* bare Cu(111), reaction [C3H4F3S]* + HfCl4 → Cl* + [C3H4F3S]HfCl3 at a full inhibitor layer of CF3C2H4SH (bound by CF3C2H4SH → C3H4SF3* + ½ H2; 6.1 per nm²), less one molecule per cell,, 1.48 nm² cell, gas at 10 Pa: transition-state theory on r2SCAN+rVV10 (remark: not checked against measurements; from a constrained structure, not a true saddle; the reference layer relaxed to a lower form; with estimated vibrations) activation energy for reaction out of the adsorbed state from the Arrhenius equation at 250 °C 1.99 eV, lg(A/s⁻¹) for the forward reaction of the adsorbed reactant, T = 250 °C 12.7, log k (base 10, k in s⁻¹) for the surface reaction from the adsorbed state at 250 °C -6.5, log10 of the reactive sticking coefficient at 250 °C -19.8
* Ru(0001)-(2×2)-O (0.25 ML, hcp sites), reaction MoO2Cl2 → MoO2Cl* + Cl* at a full inhibitor layer of aniline (bound by aniline → C6H6N* + ½ H2; 4.0 per nm²), 1.76 nm² supercell: rev-vdW-DF2//r2SCAN+rVV10 (remark: not checked against measurements; the inhibitors move aside, over an unknown barrier) reaction energy with the products still adsorbed, referenced to the separated reactants 0.30 eV
* methylated amorphous SiO2 (a model of SiOCH), with 2.8 Si-CH3 and 1.4 OH per nm², carrying the product of O-H* + Mo(PhEt)2 → O-Mo(PhEt)(PhEt·H)*, reaction Mo(PhEt)(PhEt·H)* + H2 → MoH(PhEt)* + PhEt·H2, 1.45 nm² supercell: rev-vdW-DF2//r2SCAN+rVV10 (remark: not checked against measurements; one patch of a glass that a learned potential made; the precursor's own reaction is doubtful; the slab may have a lower form) reaction energy with the products still adsorbed, referenced to the separated reactants 0.61 eV, reaction energy from the separated reactants to the separated products 1.10 eV, desorption energy of the gaseous by-product 0.49 eV
* amorphous HfO2 with 6.7 OH per nm², reaction [C5H7O2]* + Hf(MeCp)2Me2 → Me* + [C5H7O2]Hf(MeCp)2Me* (Hf(MeCp)2Me2 = dimethylbis(methylcyclopentadienyl)hafnium) at a full inhibitor layer of acetylacetone (enol) (bound by Hacac + OH* → C5H7O2* + H2O; 3.3 per nm²), less one molecule per cell,, 1.19 nm² cell, gas at 10 Pa: transition-state theory on ωB97M-V//r2SCAN+rVV10 (remark: not checked against measurements; an unconfirmed saddle; one patch of a glass that a learned potential made; the product can fall back, so it assumes a further step that takes 1 s; with estimated vibrations) log10(net TOF / s⁻¹) at 150 °C, without competing reactions -20.7, log10(net TOF / s⁻¹) at 250 °C, without competing reactions -19.6, log10(net TOF / s⁻¹) at 350 °C, without competing reactions -19.1
* clean TiN(100) surface, reaction [C7H8N]* + Ru(EtCp)2 → EtCp* + [C7H8N]Ru(EtCp) (Ru(EtCp)2 = bis(ethylcyclopentadienyl)ruthenium) at a full inhibitor layer of p-toluidine (bound by toluidine → C7H8N* + ½ H2; 5.6 per nm²), less one molecule per cell,, 1.78 nm² supercell: r2SCAN+rVV10 (remark: not checked against measurements; a surface atom is drawn up, over an unknown barrier; an inhibitor lifts off the surface, over an unknown barrier; from a constrained structure, not a true saddle; its electronic state is in doubt) E_TS − E(separated reactants) 6.50 eV, E_a from the adsorbed state 7.23 eV
* bare CoSi₂(111) slab with a Si-Co-Si top trilayer, reaction [C5H14NSi]* + Ru(tmm)(CO)3 → [C5H14NSi]Ru(tmm)(CO)2* + CO (Ru(tmm)(CO)3 = tricarbonyl(trimethylenemethane)ruthenium) at a full inhibitor layer of (dimethylamino)trimethylsilane (bound by SiMe3(NMe2) → SiC5H14N* + H*; 2.7 per nm²), A = 1.10 nm², P = 10 Pa: transition-state theory on optB88-vdW//r2SCAN+rVV10 (remark: not checked against measurements; from a constrained structure, not a true saddle; the final products' energy is unknown; with estimated vibrations) log10(net TOF / s⁻¹) at 150 °C, without competing reactions -36.7, log10(net TOF / s⁻¹) at 250 °C, without competing reactions -30.3, log10(net TOF / s⁻¹) at 350 °C, without competing reactions -25.9
* bare W(110), reaction MoCl5 → MoCl4* + Cl* at a full inhibitor layer of octylphosphonic acid (bound by OctPO3H2 → PC8H18O3* + ½ H2; 5.4 per nm²), less one molecule per cell,, 1.48 nm² cell, gas at 10 Pa: transition-state theory on rev-vdW-DF2//r2SCAN+rVV10 (remark: not checked against measurements; an inhibitor lifts off the surface, over an unknown barrier; from a constrained structure, not a true saddle; includes a rearrangement of the surface; other bonds change too; the inhibitors move aside, over an unknown barrier; the reference layer relaxed to a lower form; the top may be a constrained point on the way into the layer; the top may be too high; with estimated vibrations) log10 of the reverse rate constant in s⁻¹ at 400 °C -9.6, log10 of the reactive sticking coefficient at 400 °C -5.8
* OH-terminated a-WO₃ (4.1 OH/nm²) as a model for tungsten native oxide, reaction O-H* + HfCl4 → O-HfCl3* + HCl at a full inhibitor layer of butylphosphonic acid (bound by BuPO3H2 + OH* → PC4H10O3* + H2O; 1.4 per nm²), less one molecule per cell,, A = 1.46 nm², P = 10 Pa: transition-state theory on rev-vdW-DF2//r2SCAN+rVV10 (remark: not checked against measurements; one patch of a glass that a learned potential made; with estimated vibrations) log k (base 10, k in s⁻¹) for the surface reaction from the adsorbed state at 250 °C 8.1
* amorphous MoO₃ with 4.1 OH/nm² (model of the native oxide on Mo), reaction C4H12NOSi* + H* → C4H13NOSi at a full inhibitor layer of bis(dimethylamino)dimethylsilane (bound by SiMe2(NMe2)2 + H* → SiC4H12N* + C2H7N; 2.0 per nm²), 1.46 nm² supercell: transition-state theory on optB88-vdW//r2SCAN+rVV10 (remark: r2SCAN+rVV10 missed its lab check on layers' densities and losses; one patch of a glass that a learned potential made) Arrhenius activation energy E_a,f of the forward step, T = 250 °C 1.52 eV, common logarithm of the forward-reaction rate coefficient in s⁻¹ at 250 °C -1.4
* molybdenum (110) surface with an ordered (2×1) oxygen adlayer in three-fold hollows at half-monolayer coverage, tricarbonyl(trimethylenemethane)ruthenium adsorbed on a full inhibitor layer of aniline (bound by aniline → C6H6N* + ½ H2; 3.9 per nm²), less one molecule per cell,, 1.82 nm² supercell: optB88-vdW//r2SCAN+rVV10 (remark: not checked against measurements) molecular adsorption energy (negative if bound) -0.74 eV
* Cu2O(100) with 5.6 bridging OH per nm² (a model of copper's native oxide), carrying the product of Mo(C6H6)2 → C12H11Mo* + H* (by C-H scission), reaction Mo(C6H6)(C6H5)* + H2 → Mo(C6H5)(H2)* + C6H6 (with the co-reactant's H-H bond parted), A = 1.43 nm², P = 10 Pa: transition-state theory on HSE06-D3(BJ)//r2SCAN+rVV10 (remark: not checked against measurements; a higher saddle may lie on the way; a lower path may exist; an approximate top, which may be no true saddle; an unconfirmed saddle; the precursor's own reaction is doubtful; with estimated vibrations) log10(net TOF / s⁻¹) at 150 °C, without competing reactions -12.9, log10(net TOF / s⁻¹) at 250 °C, without competing reactions -9.7, log10(net TOF / s⁻¹) at 350 °C, without competing reactions -7.5, log10(net TOF / s⁻¹) at 450 °C, without competing reactions -5.9